Calculated properties

hybrid DFT (HSE06) run on LiSrHTa2O7 [Ama2, #40], Ru on the Ta site (Ru_Ta) (6-fold site), 25% Ru finished: computed gap between filled and empty levels = 1.088 eV, net spin moment of the cell = 3 μB
hybrid DFT (HSE06) run on IrAsTe [Pmn21, #31], neutral vacancy on the Ir sublattice (V_Ir), 24-atom cell finished: computed gap between filled and empty levels = 0.000 eV
hybrid DFT (HSE06) run on NaTlCdTe2 [C2/m, #12], neutral vacancy on the Tl sublattice (V_Tl), 30-atom cell finished: computed gap between filled and empty levels = 0.000 eV
TM run on Sr2ZnNBi [P21/m, #11] finished: computed gap between filled and empty levels = 0.161 eV
TASK run on Ca2AgO6I [R3, #146], neutral I self-interstitial (I_i), 30-atom cell finished: computed gap between filled and empty levels = 0.000 eV
r2SCAN+rVV10 run on ordered Sn0.25Si0.25Ge0.5 [Pmc21, #26], Nb on the Sn site (Nb_Sn) (site 2 of 2), 1 in 8 finished: computed gap between filled and empty levels = 0.000 eV
DFT (PBEsol) run on Cu2HgSnTe4 [I-42m, #121], Ru on the Sn site (Ru_Sn), 1 in 4 finished: computed gap between filled and empty levels = 0.000 eV
SG4 run on In5AlAs4Sb2 [P3m1, #156], neutral F at an interstitial site (F_i), 36-atom cell finished: computed gap between filled and empty levels = 0.000 eV
DFT (r2SCAN) run on Ag2Cr3TaS8 [R-3m], neutral Cr-on-Ag antisite, 28-atom cell finished: computed gap between filled and empty levels = 0.000 eV
HSE06+SOC run on CsPdCl3 [Ibam, #72], Cu on the Pd site (Cu_Pd), 1 in 8 finished: computed gap between filled and empty levels = 2.794 eV, net spin moment of the cell = 0.999 μB, largest spin moment on one atom = 0.599 μB, largest orbital moment on one atom, in size = 0.113 μB
DD-PBE0 run on MgCdSn4O6 [Cm, #8], neutral vacancy on the Sn sublattice (V_Sn) (site 4 of 4), 36-atom cell finished: computed gap between filled and empty levels = 1.508 eV
DFT (r2SCAN) run on LiMgFeO3 [C2, #5], Sn on the Fe site (Sn_Fe), 1 in 8 (remark: doubtful: the cell's symmetry or starting geometry may have kept it from a lower structure) finished: computed gap between filled and empty levels = 0.000 eV
AM05 run on Sc6AlN7 [I4/mmm, #139], Zr on the Sc site (Zr_Sc) (site 1 of 3), 8.33% Zr finished: computed gap between filled and empty levels = 0.000 eV
DD-r2SCANH run on RaCuB2O5 [C2, #5] finished: computed gap between filled and empty levels = 5.423 eV, largest spin moment on one atom = 0.797 μB
hybrid DFT (HSE06) run on H8CdCuO4Cl4 [P-1, #2], neutral vacancy on the O sublattice (V_O) (3-fold site), 36-atom cell finished: computed gap between filled and empty levels = 2.925 eV, net spin moment of the cell = 2 μB, largest spin moment on one atom = 0.736 μB
r2SCAN+rVV10 run on Ca2SnO4 [Pbam, #55], As on the O site (As_O) (4-fold site), 1 in 16 finished: computed gap between filled and empty levels = 0.561 eV
MS0 run on clinopyroxene MgGeO3 [C2/c], B substituting for Ge, 12.5% B finished: computed gap between filled and empty levels = 1.243 eV
hybrid DFT (HSE06) run on Ba2Y2Ge2O [I4/mmm, #139], P on the O site (P_O), 1 in 5 finished: computed gap between filled and empty levels = 0.000 eV
HSE12s run on CdAl2Te4 [P-42m, #111], Ge on the Al site (Ge_Al), 1 in 8 finished: computed gap between filled and empty levels = 0.217 eV, largest spin moment on one atom = 0.109 μB
r2SCAN+SOC run on PbSnSe2 [P-1, #2], neutral vacancy on the Se sublattice (V_Se) (next to 4 Pb and 2 Sn), 32-atom cell finished: computed gap between filled and empty levels = 0.066 eV
TM run on In2NP [P3m1], neutral H interstitial, 32-atom cell finished: computed gap between filled and empty levels = 0.000 eV
hybrid DFT (HSE06) run on Ag2BiO3 [Pnn2, #34] finished: computed gap between filled and empty levels = 1.823 eV
DFT-LDA run on ordered WS0.25Te1.75 [P3m1, #156], neutral S antisite on the Te site (S_Te) (site 1 of 7), 36-atom cell finished: computed gap between filled and empty levels = 0.049 eV
hybrid DFT (HSE06) run on ZrPdSi [Pnma, #62], Mn on the Pd site (Mn_Pd), 1 in 8 (remark: doubtful: the moment doesn't fit the electron count, so bands are partly filled on this k-mesh) finished: computed gap between filled and empty levels = 0.000 eV, net spin moment of the cell = 3.5 μB, largest spin moment on one atom = 3.843 μB